First-principles data

- near-interface V_O, monoclinic HfO₂(001) on amorphous SiO₂, 0.5 Å into the monoclinic HfO2 from interface 2, at a site bonded to 2 Hf + 1 Si: r²SCAN (remark: one site in one model; shallow levels aren't counted; includes a wider rearrangement of the stack) thermodynamically stable charge state at EF = E_VBM of monoclinic HfO₂ 2 e, stable charge state at EF = E_CBM of monoclinic HfO₂ -1 e